Computed values

When a missing Ga atom paired with interstitial H (V(Ga)–H(i)) in β-Ga2O3 (space group No. 12) (on the Ga site with 4 O neighbours at a mean 1.84 Å, net spin 1 μB at charge -1 and 0 μB at charge -2, in a metastable form at charge -1) is calculated with DD-r2SCAN (remark: such values missed their lab check), the reorganization energy in charge state -1, from the optimized geometry of charge state -2 is 1.35 eV, the Huang–Rhys factor in charge state -1, starting from the geometry of charge state -2 is 33, the effective phonon energy at charge -1, -1/-2 configuration coordinate is 36 meV, the reorganization energy in charge state -2, from the optimized geometry of charge state -1 is 1.47 eV, the Huang–Rhys factor in charge state -2, starting from the geometry of charge state -1 is 33 and the effective phonon energy at charge -2, -1/-2 configuration coordinate is 40 meV.
We ran DD-r2SCAN on Ru at the In position (RuIn) in zinc-blende InP (space group No. 216) (net spin 0 μB at charge +1 and 1 μB at charge 0) (remark: such values missed their lab check) and found that its reorganization energy in charge state +1, from the optimized geometry of charge state 0 is 0.19 eV, its Huang–Rhys factor in charge state +1, starting from the geometry of charge state 0 is 11, its effective phonon energy at charge +1, +1/0 configuration coordinate is 15 meV, its reorganization energy in charge state 0, from the optimized geometry of charge state +1 is 0.19 eV, its Huang–Rhys factor in charge state 0, starting from the geometry of charge state +1 is 11 and its effective phonon energy at charge 0, +1/0 configuration coordinate is 15 meV.
We ran HSE06 hybrid DFT on Al at the Si position paired with a missing O atom (AlSi–VO) in alpha-quartz SiO2 (net spin 1 μB at charge 0 and 0 μB at charge -1) (remark: one charge is never the lowest (negative U); such values missed their lab check) and found that its reorganization energy in charge state 0, from the optimized geometry of charge state -1 is 1.73 eV, its Huang–Rhys factor in charge state 0, starting from the geometry of charge state -1 is 43, its effective phonon energy at charge 0, 0/-1 configuration coordinate is 35 meV, its reorganization energy in charge state -1, from the optimized geometry of charge state 0 is 2.17 eV, its Huang–Rhys factor in charge state -1, starting from the geometry of charge state 0 is 37 and its effective phonon energy at charge -1, 0/-1 configuration coordinate is 53 meV.
We ran r2SCAN meta-GGA on C at the Si position paired with Ge at the Si position (CSi–GeSi) in β-Si3N4 (net spin 0 μB at charge -2 and 1 μB at charge -3, in a metastable form at charge -2) (remark: one charge is never the lowest (negative U); from an extrapolated curve; such values missed their lab check) and found that its reorganization energy in charge state -3, from the optimized geometry of charge state -2 is 2.72 eV.
We ran HISS on C on O's site in HfZrO4 (space group Pc) (on the O site with 1 Hf + 2 Zr neighbours at a mean 2.11 Å, net spin 0 μB at charge 0 and 1 μB at charge -1, in a metastable form at charge -1) (remark: one charge is never the lowest (negative U); a lower electronic state was found; from an extrapolated curve; such values missed their lab check) and found that its reorganization energy in charge state -1, from the optimized geometry of charge state 0 is 3.40 eV.
We ran HISS on Mg on Al's site in θ-Al2O3 (space group C2/m) (on the Al site with 6 O neighbours at a mean 1.93 Å, net spin 2 μB at charge +1 and 1 μB at charge 0) (remark: from an extrapolated curve; such values missed their lab check) and found that its reorganization energy in charge state +1, from the optimized geometry of charge state 0 is 1.45 eV and its Huang–Rhys factor in charge state +1, starting from the geometry of charge state 0 is 23.
We ran HISS on N at the O position (NO) in rhombohedral LaAlO3 (net spin 0 μB at charge +3 and 1 μB at charge +2, in a metastable form at charge +2) (remark: it has rearranged away from the named sites; one charge is never the lowest (negative U); such values missed their lab check) and found that its reorganization energy in charge state +3, from the optimized geometry of charge state +2 is 1.49 eV, its Huang–Rhys factor in charge state +3, starting from the geometry of charge state +2 is 44, its effective phonon energy at charge +3, +3/+2 configuration coordinate is 29 meV, its effective phonon energy at charge +2, +3/+2 configuration coordinate is 30 meV and its full width at half maximum of the emission band at 0 K for hole capture at charge +2 is 0.57 eV.
When Zn on Si's site in 4H-SiC (space group P63mc) (on the hexagonal site of Si, net spin 2 μB at charge 0 and 1 μB at charge -1, in a metastable form at charge 0 and -1) is calculated with DD-r2SCAN (remark: the spin is unsure; such values missed their lab check), the reorganization energy in charge state 0, from the optimized geometry of charge state -1 is 0.31 eV, the Huang–Rhys factor in charge state 0, starting from the geometry of charge state -1 is 5.8, the effective phonon energy at charge 0, 0/-1 configuration coordinate is 45 meV, the reorganization energy in charge state -1, from the optimized geometry of charge state 0 is 0.32 eV, the Huang–Rhys factor in charge state -1, starting from the geometry of charge state 0 is 5.3 and the effective phonon energy at charge -1, 0/-1 configuration coordinate is 52 meV.
We ran HSE06 hybrid DFT on N on O's site next to a vacancy of Zn in wurtzite ZnO (space group P63mc) (net spin 2 μB at charge +1 and 1 μB at charge 0, in a metastable form at charge +1) (remark: one charge is never the lowest (negative U); such values missed their lab check) and found that its reorganization energy in charge state +1, from the optimized geometry of charge state 0 is 1.31 eV, its Huang–Rhys factor in charge state +1, starting from the geometry of charge state 0 is 43, its effective phonon energy at charge +1, +1/0 configuration coordinate is 28 meV, its effective phonon energy at charge 0, +1/0 configuration coordinate is 33 meV and its full width at half maximum of the emission band at 0 K for hole capture at charge 0 is 0.46 eV.
We ran HSE06 hybrid DFT on N on O's site next to N on O's site in monoclinic HfO2 (space group P21/c) (on the O site with 4 Hf neighbours at a mean 2.20 Å and the O site with 4 Hf neighbours at a mean 2.20 Å, net spin 1 μB at charge -1 and 0 μB at charge -2, in a metastable form at charge -2) (remark: one charge is never the lowest (negative U); the pair isn't bound at some charges; such values missed their lab check) and found that its reorganization energy in charge state -1, from the optimized geometry of charge state -2 is 1.00 eV, its Huang–Rhys factor in charge state -1, starting from the geometry of charge state -2 is 30, its effective phonon energy at charge -1, -1/-2 configuration coordinate is 27 meV, its reorganization energy in charge state -2, from the optimized geometry of charge state -1 is 1.16 eV, its Huang–Rhys factor in charge state -2, starting from the geometry of charge state -1 is 32 and its effective phonon energy at charge -2, -1/-2 configuration coordinate is 31 meV.
When Al on Zn's site next to a vacancy of Zn in InGaZnO4 (space group P2/m) (with its cations ordered, net spin 1 μB at charge +2 and 0 μB at charge +1) is calculated with HSE06 hybrid DFT (remark: one charge is never the lowest (negative U); such values missed their lab check), the reorganization energy in charge state +2, from the optimized geometry of charge state +1 is 1.32 eV, the Huang–Rhys factor in charge state +2, starting from the geometry of charge state +1 is 36, the effective phonon energy at charge +2, +2/+1 configuration coordinate is 32 meV, the reorganization energy in charge state +1, from the optimized geometry of charge state +2 is 1.56 eV, the Huang–Rhys factor in charge state +1, starting from the geometry of charge state +2 is 41 and the effective phonon energy at charge +1, +2/+1 configuration coordinate is 35 meV.
When interstitial N in monoclinic ZrO2 (space group P21/c) (net spin 0 μB at charge +1 and 1 μB at charge 0, in a metastable form at charge +1) is calculated with r2SCAN meta-GGA (remark: a lower electronic state was found; one charge is never the lowest (negative U); from an extrapolated curve; such values missed their lab check), the reorganization energy in charge state 0, from the optimized geometry of charge state +1 is 4.16 eV.
We ran HSE06 hybrid DFT on Fe on Ga's site next to a vacancy of Ga in wurtzite GaN (space group P63mc) (net spin 3 μB at charge +1 and 2 μB at charge 0) (remark: the spin is unsure; may be a broken-symmetry spin state; such values missed their lab check) and found that its reorganization energy in charge state +1, from the optimized geometry of charge state 0 is 0.50 eV, its Huang–Rhys factor in charge state +1, starting from the geometry of charge state 0 is 12, its effective phonon energy at charge +1, +1/0 configuration coordinate is 32 meV, its reorganization energy in charge state 0, from the optimized geometry of charge state +1 is 0.35 eV, its Huang–Rhys factor in charge state 0, starting from the geometry of charge state +1 is 9.2 and its effective phonon energy at charge 0, +1/0 configuration coordinate is 28 meV.
We ran HISS on a substitutional N impurity paired with interstitial H (N(C)–H(i)) in diamond (C) (net spin 1 μB at charge +1 and 0 μB at charge 0) (remark: such values missed their lab check) and found that its reorganization energy in charge state +1, from the optimized geometry of charge state 0 is 0.58 eV, its Huang–Rhys factor in charge state +1, starting from the geometry of charge state 0 is 4.1, its effective phonon energy at charge +1, +1/0 configuration coordinate is 141 meV, its reorganization energy in charge state 0, from the optimized geometry of charge state +1 is 0.85 eV, its Huang–Rhys factor in charge state 0, starting from the geometry of charge state +1 is 5.7 and its effective phonon energy at charge 0, +1/0 configuration coordinate is 151 meV.
We ran HSE06 hybrid DFT on a missing Ga atom (VGa) in zinc-blende GaP (net spin 1 μB at charge -2 and 0 μB at charge -3) (remark: such values missed their lab check) and found that its reorganization energy in charge state -2, from the optimized geometry of charge state -3 is 0.22 eV, its Huang–Rhys factor in charge state -2, starting from the geometry of charge state -3 is 13, its effective phonon energy at charge -2, -2/-3 configuration coordinate is 16 meV, its reorganization energy in charge state -3, from the optimized geometry of charge state -2 is 0.29 eV, its Huang–Rhys factor in charge state -3, starting from the geometry of charge state -2 is 16 and its effective phonon energy at charge -3, -2/-3 configuration coordinate is 18 meV.
We ran HSE06 hybrid DFT on a missing Ge atom (VGe) in hexagonal GeO2 (net spin 0 μB at charge 0 and 1 μB at charge -1, in a metastable form at charge -1) (remark: one charge is never the lowest (negative U); such values missed their lab check) and found that its reorganization energy in charge state 0, from the optimized geometry of charge state -1 is 1.87 eV, its Huang–Rhys factor in charge state 0, starting from the geometry of charge state -1 is 82, its effective phonon energy at charge 0, 0/-1 configuration coordinate is 20 meV, its effective phonon energy at charge -1, 0/-1 configuration coordinate is 17 meV and its full width at half maximum of the emission band at 0 K for hole capture at charge -1 is 0.51 eV.
When Re on Ti's site in rutile TiO2 (space group P42/mnm) (net spin 0 μB at charge +3 and 1 μB at charge +2) is calculated with r2SCAN meta-GGA (remark: depends on the cell's size; such values missed their lab check), the reorganization energy in charge state +3, from the optimized geometry of charge state +2 is 0.87 eV, the Huang–Rhys factor in charge state +3, starting from the geometry of charge state +2 is 22, the effective phonon energy at charge +3, +3/+2 configuration coordinate is 32 meV and the effective phonon energy at charge +2, +3/+2 configuration coordinate is 31 meV.
We ran HSE06 hybrid DFT on a substitutional As impurity paired with interstitial N (As(Si)–N(i)) in c-Si (net spin 1 μB at charge +1 and 0 μB at charge 0) (remark: one charge is never the lowest (negative U); from an extrapolated curve; such values missed their lab check) and found that its reorganization energy in charge state +1, from the optimized geometry of charge state 0 is 0.32 eV and its Huang–Rhys factor in charge state +1, starting from the geometry of charge state 0 is 19.
When a missing As atom paired with interstitial H (V(As)–H(i)) in ZB GaAs (net spin 1 μB at charge -1 and 0 μB at charge -2) is calculated with HSE06 hybrid DFT (remark: one charge is never the lowest (negative U); the same atoms are lower as another defect; such values missed their lab check), the reorganization energy in charge state -1, from the optimized geometry of charge state -2 is 0.44 eV and the reorganization energy in charge state -2, from the optimized geometry of charge state -1 is 0.67 eV.
When Ru at the Cd position (RuCd) in zinc-blende CdTe (net spin 0 μB at charge +2 and 1 μB at charge +1) is calculated with DD-r2SCAN (remark: such values missed their lab check), the reorganization energy in charge state +2, from the optimized geometry of charge state +1 is 0.28 eV, the Huang–Rhys factor in charge state +2, starting from the geometry of charge state +1 is 30, the effective phonon energy at charge +2, +2/+1 configuration coordinate is 8 meV, the reorganization energy in charge state +1, from the optimized geometry of charge state +2 is 0.29 eV, the Huang–Rhys factor in charge state +1, starting from the geometry of charge state +2 is 30 and the effective phonon energy at charge +1, +2/+1 configuration coordinate is 9 meV.
We ran DD-r2SCAN on Cr at the La position (CrLa) in hexagonal La2O3 (net spin 5 μB at charge -2 and 4 μB at charge -3) (remark: one charge is never the lowest (negative U); the spin is unsure; it has rearranged away from the named sites; such values missed their lab check) and found that its reorganization energy in charge state -2, from the optimized geometry of charge state -3 is 0.93 eV, its Huang–Rhys factor in charge state -2, starting from the geometry of charge state -3 is 54, its effective phonon energy at charge -2, -2/-3 configuration coordinate is 13 meV and its effective phonon energy at charge -3, -2/-3 configuration coordinate is 14 meV.
When C on N's site next to a vacancy of Al in wurtzite AlN (space group P63mc) (net spin 1 μB at charge +1 and 0 μB at charge 0, in a metastable form at charge +1) is calculated with HISS (remark: it has rearranged away from the named sites; one charge is never the lowest (negative U); the same atoms are lower as another defect; such values missed their lab check), the reorganization energy in charge state +1, from the optimized geometry of charge state 0 is 0.97 eV, the Huang–Rhys factor in charge state +1, starting from the geometry of charge state 0 is 19, the effective phonon energy at charge +1, +1/0 configuration coordinate is 45 meV, the reorganization energy in charge state 0, from the optimized geometry of charge state +1 is 1.11 eV, the Huang–Rhys factor in charge state 0, starting from the geometry of charge state +1 is 20 and the effective phonon energy at charge 0, +1/0 configuration coordinate is 50 meV.
We ran HISS on N at the O position (NO) in bixbyite In2O3 (net spin 2 μB at charge +3 and 1 μB at charge +2) (remark: such values missed their lab check) and found that its reorganization energy in charge state +3, from the optimized geometry of charge state +2 is 1.45 eV, its Huang–Rhys factor in charge state +3, starting from the geometry of charge state +2 is 48, its effective phonon energy at charge +3, +3/+2 configuration coordinate is 28 meV, its reorganization energy in charge state +2, from the optimized geometry of charge state +3 is 1.54 eV, its Huang–Rhys factor in charge state +2, starting from the geometry of charge state +3 is 47 and its effective phonon energy at charge +2, +3/+2 configuration coordinate is 30 meV.
When F at the O position (FO) in zircon-type ZrSiO4 (net spin 0 μB at charge +1 and 1 μB at charge 0) is calculated with HSE06 hybrid DFT (remark: one charge is never the lowest (negative U); such values missed their lab check), the reorganization energy in charge state +1, from the optimized geometry of charge state 0 is 1.00 eV, the Huang–Rhys factor in charge state +1, starting from the geometry of charge state 0 is 18, the effective phonon energy at charge +1, +1/0 configuration coordinate is 46 meV, the effective phonon energy at charge 0, +1/0 configuration coordinate is 43 meV and the full width at half maximum of the emission band at 0 K for hole capture at charge 0 is 0.58 eV.